Calculated properties

According to PBEsol ΔSCF on HSE06 geometries, an N atom (bonded to 3 Ga at 1.94 to 1.98 Å and 1 Al at 1.99 Å; 2.4 Å from the defect's centre; 0.7 Å into the GaN from the interface at the N face (000-1) of GaN) at interstitial H (charge -1; 2.2 Å into the GaN from the interface at the N face (000-1) of GaN) in a stack of Al2O3 on GaN(0001) (remark: atoms' shifts narrowly missed their lab check; one small model of the interface; the glass has partly ordered) has a core-level N 1s binding-energy shift (relative to the mean line inside the GaN without the defect) of -0.92 eV, an initial-state part of the N 1s shift (relative to the mean line inside the GaN without the defect) of -0.96 eV and a final-state (screening) part of the N 1s shift (relative to the mean line inside the GaN without the defect) of 0.04 eV. At the HSE06 ΔSCF on r2SCAN+rVV10 geometries level, an N atom (in C9H16HfN2; bonded to 2 C and Hf; accepting an H bond from O) of the adsorbed product of the step O-Hf(C5H5)(NMe2)2* + H → O-Hf(C5H5)(NMe2)(NMeCH2)* + H2 (earlier: HfCp(NMe2)3 binds at O-H and loses NMe2 as HNMe2) on α-cristobalite SiO2(101) with 4.9 single silanols per nm² (coverage 0.61 per nm²) (remark: not checked against measurements; the product may have lower forms) shows a core-level N 1s binding-energy shift (relative to N bonded to 2 C and Hf in gaseous HfCp(NMe2)3) of 0.60 eV. According to HSE06 ΔSCF on r2SCAN+rVV10 geometries, an N atom (bonded to H, and to N of the surface; accepting 2 H bonds from N) of intact adsorbed NH on β-Si3N4(0001) (6.0 NH2/nm², 6.0 NH/nm²) (adsorbed at an areal density of 0.67/nm²) (remark: not checked against measurements; at best metastable, as a reacted form is lower) has a core-level N 1s binding-energy shift (relative to N bonded to 3 H in gaseous NH3) of -3.93 eV. At the RPBE ΔSCF on r2SCAN+rVV10 geometries level, an N atom (bonded to 2 C and Al, and to Al of the surface; one of 2 alike) of intact adsorbed Al(NMe2)3 on bare (110) face of NiAl (adsorbed at an areal density of 1.08/nm²) (remark: not checked against measurements) shows a core-level N 1s binding-energy shift (relative to N bonded to 2 C and Al in gaseous Al(NMe2)3, after adding the adsorbate-free surface's work function) of -0.23 eV. According to PBEsol ΔSCF on HSE06 geometries, an N atom (bonded to 1 Al at 1.91 Å and 3 Ga at 1.95 to 1.96 Å; 3.9 Å from the defect's centre; 3.5 Å into the Al0.25Ga0.75N from the interface at the Ga face (0001) of GaN) at interstitial H (charge -1; 2.3 Å into the Al0.25Ga0.75N from the interface at the Ga face (0001) of GaN) in a stack of coherent epitaxial film of Al0.25Ga0.75N on the (0001) surface of GaN (remark: atoms' shifts narrowly missed their lab check; one small model of the interface; the alloy is an ordered stand-in; includes this model's interface dipole) has a core-level N 1s binding-energy shift (relative to the mean line inside the GaN without the defect) of -0.35 eV, an initial-state part of the N 1s shift (relative to the mean line inside the GaN without the defect) of -0.47 eV and a final-state (screening) part of the N 1s shift (relative to the mean line inside the GaN without the defect) of 0.12 eV. According to r2SCAN ΔSCF, the N_O-N_O associate in sapphire (alumina) (charge 0, atom: N with 1 N at 1.72 Å and 3 Al at 1.82 to 1.96 Å, part of the defect) (remark: such values missed their lab check) has a core-level N 1s binding-energy shift (relative to N on O's site at charge -1) of 2.74 eV, an initial-state part of the N 1s shift (relative to N on O's site at charge -1) of 3.12 eV and a final-state (screening) part of the N 1s shift (relative to N on O's site at charge -1) of -0.38 eV. At the PBEsol ΔSCF on r2SCAN geometries level, the F_N-v_Ga associate in GaN (gallium nitride) (charge -1, atom: N with 3 Ga at 1.85 to 1.86 Å, 2.1 Å from the defect) (remark: such values missed their lab check) shows a core-level N 1s binding-energy shift (relative to the perfect crystal) of -1.80 eV. According to PBEsol ΔSCF on r2SCAN+rVV10 geometries, an N atom (bonded to N and C, and to 2 Mo of the surface) of intact adsorbed benzotriazole on 0.5 ML O(3-fold hollow)/Mo(110)-(2×1) (adsorbed at an areal density of 0.89/nm²) (remark: not checked against measurements) has a core-level N 1s binding-energy shift (relative to N bonded to N and C in gaseous benzotriazole, after adding the adsorbate-free surface's work function) of -0.24 eV. At the r2SCAN ΔSCF on HSE06 geometries level, an N atom (bonded to 3 Si at 1.68 to 1.82 Å; 2.8 Å from the defect's centre; 6.6 Å into the amorphous Si3N4 from the interface) at an N dangling bond (backed by two Si) (charge -1; 5.1 Å into the amorphous Si3N4 from the interface) in a stack of structural model 2 of the SiO2 film on Si3N4 (remark: atoms' shifts narrowly missed their lab check; one small model of the interface) shows a core-level N 1s binding-energy shift (relative to the mean line inside the amorphous Si3N4 without the defect) of -0.82 eV. At the PBEsol ΔSCF on r2SCAN+rVV10 geometries level, an N atom (bonded to 2 C and Hf, and to Hf of the surface) of intact adsorbed HfCp(NMe2)3 on hydroxylated monoclinic HfO2(-111), with 2.3 terminal OH and 2.3 bridging OH per nm² (coverage 0.76 per nm²) (remark: not checked against measurements) shows a core-level N 1s binding-energy shift (relative to N bonded to 2 C and Hf in gaseous HfCp(NMe2)3) of 0.75 eV. According to HSE06 ΔSCF on r2SCAN geometries, the C_Si-N_i associate in Si (silicon) (charge -1, atom: N with 2 Si at 1.63 to 1.65 Å, part of the defect) (remark: such values missed their lab check; one k-point can split like atoms by about 0.3 eV) has a core-level N 1s binding-energy shift (relative to N on Si's site at charge -1) of -2.42 eV. According to HSE06 ΔSCF on r2SCAN geometries, C on Al's site in wurtzite AlN [P63mc] (charge +1, atom: N with 1 C at 1.59 Å and 3 Al at 2.00 Å, 1.6 Å from the defect) (remark: such values missed their lab check) has a core-level N 1s binding-energy shift (relative to the perfect crystal) of 1.60 eV. According to r2SCAN ΔSCF on r2SCAN+rVV10 geometries, an N atom (in C8H24N4Ta; bonded to 2 C and Ta, and to Ga of the surface) of the adsorbed product of the step Ta(NMe2)5 → Ta(NMe2)4* + NMe2* on clean amorphous InGaZnO4 surface (adsorbed at an areal density of 0.86/nm²) (remark: not checked against measurements; one small patch, and a learned potential made the glass; the product may have lower forms) has a core-level N 1s binding-energy shift (relative to N bonded to 2 C and Ta in gaseous Ta(NMe2)5, the mean over its unlike such atoms) of 1.47 eV, an initial-state part of the N 1s shift (relative to N bonded to 2 C and Ta in gaseous Ta(NMe2)5, the mean over its unlike such atoms) of 2.45 eV and a final-state (screening) part of the N 1s shift (relative to N bonded to 2 C and Ta in gaseous Ta(NMe2)5, the mean over its unlike such atoms) of -0.98 eV. According to r2SCAN ΔSCF on r2SCAN+rVV10 geometries, an N atom (in C9H24HfN3; bonded to 2 C and Hf) of the adsorbed product of the step Hf(NEtMe)4 → Hf(NEtMe)3* + NEtMe* on bare TiN(100) (coverage 0.86 per nm²) (remark: not checked against measurements; the product may have lower forms; the hole is probably overscreened in this small cell) has a core-level N 1s binding-energy shift (relative to N bonded to 2 C and Hf in gaseous Hf(NEtMe)4, after adding the adsorbate-free surface's work function) of -0.95 eV and a final-state (screening) part of the N 1s shift (relative to N bonded to 2 C and Hf in gaseous Hf(NEtMe)4, after adding the adsorbate-free surface's work function) of -1.75 eV. At the HSE06 ΔSCF on r2SCAN geometries level, a vacancy of B next to a vacancy of N in BN [F-43m] (charge -2, atom: N with 3 B at 1.46 to 1.47 Å, 1.7 Å from the defect) (remark: such values missed their lab check) shows a core-level N 1s binding-energy shift (relative to the perfect crystal) of -3.76 eV. According to r2SCAN ΔSCF on r2SCAN+rVV10 geometries, an N atom (bonded to 2 C and Sn; one of 2 alike) of intact adsorbed Sn(NMe2)4 on bare (111)-oriented iridium surface (adsorbed at an areal density of 0.98/nm²) (remark: not checked against measurements; partly dissociated, with a bond stretched by over 18%; at best metastable, as a reacted form is lower) has a core-level N 1s binding-energy shift (relative to N bonded to 2 C and Sn in gaseous Sn(NMe2)4, after adding the adsorbate-free surface's work function) of -0.82 eV, an initial-state part of the N 1s shift (relative to N bonded to 2 C and Sn in gaseous Sn(NMe2)4, after adding the adsorbate-free surface's work function) of 1.23 eV and a final-state (screening) part of the N 1s shift (relative to N bonded to 2 C and Sn in gaseous Sn(NMe2)4, after adding the adsorbate-free surface's work function) of -2.05 eV.